1. zirconium silicate [I41/amd], complex of an aluminum atom occupying a silicon lattice site and a nitrogen atom occupying an oxygen lattice site (Al_Si–N_O): HSE06 (remark: the host may rearrange around Al_Si–N_O(+2)) complex binding energy (Al_Si^{1-} + N_O^{3+} → (Al_Si-N_O)^{2+}, positive = bound) 3.17 eV